DFT results

crystal	space group	system	method	remark	result
ZrTaC2	R-3m	neutral N interstitial, 28-atom cell, from the pure elements	r²SCAN	doubtful: it includes the strain energy of another functional's geometry	E_form 3.27 eV
CdZn2S3	P3m1	neutral S vacancy (site 4 of 6), 36-atom cell, from the pure elements	MACE-MPA-0+D3(BJ) (machine-learned potential)	-	E_form 2.35 eV
Ru2Ni	P-3m1, No. 164	-	AM05	-	calculated VBM–CBM gap 0.00 eV
ordered In0.4Ga0.6As	R3m, No. 160	-	PBE	-	lattice parameter a 4.192 Å; unit-cell parameter c 51.45 Å; mass density 5.175 g/cm³; mean NN distance 2.525 Å; shortest interatomic distance 2.484 Å
Zr2SSe2Te	P3m1	Bi substituting for Te (site 2 of 2), 1 in 8	r2SCAN+D3(BJ)	-	DOS within ~0.4 eV of EF 0.361 states/eV per atom
rock-salt TaC	Fm-3m, No. 225	neutral tantalum vacancy, 32-atom supercell	PBEsol	-	DOS within ~0.4 eV of EF 0.295 states/eV per atom
Li2SnN2 (11-20)	P-3m1, No. 164	t_film = 9.8 Å	PET-MAD-S 1.6 (machine-learned potential)	-	γ_surf 1.55 J m-2
Cd3Se2S	Imm2	(100) surface, 4.3 Å film	r²SCAN	doubtful: it includes the strain energy of another functional's geometry	γ_surf 0.32 J m-2
Ti2N2O (010)	Cmc21, No. 36	t_film = 9.0 Å	PBEsol	-	electron affinity 2.65 eV
ordered MgSn0.5Si0.5N2 (100)	I-4, No. 82	t_film = 9.4 Å	PBE	doubtful: it includes the strain energy of another functional's geometry	γ_surf 2.74 J m-2
Ta	Pm-3n	(001) surface, 3.3 Å film	PBEsol	-	DOS within ~0.2 eV of EF 1.890 states/eV per atom
CaCl2-type TiO2	Pnnm, No. 58	ε_biaxial = -1.5%, strain plane (100)	PBE	-	lattice parameter a 4.574 Å; b 4.729 Å; unit-cell parameter c 2.919 Å
CsHClF	Ima2, No. 46	selenium atom occupying a chlorine lattice site, 1 in every 8 substituted	r2SCAN+D4	doubtful: it includes the strain energy of another functional's geometry	substitutional energy 3.22 eV
Ti2NbN3	P-3m1	(10-10) surface, 10.4 Å film	PBEsol	-	mean NN distance 2.022 Å; extent of the slab's atomic coordinates along the surface normal 9.356 Å; shortest interatomic distance 1.893 Å
Y2C	-	(11-20) film, approximately 7 Å thick	PBEsol	-	lattice parameter a 6.166 Å; b 6.421 Å; mean NN distance 2.279 Å; vertical height h between the lowest and highest atoms 5.298 Å
Ti2VMoN2 (100)	Imm2, No. 44	t_film = 6.0 Å	PBEsol	-	calculated VBM–CBM gap 0.00 eV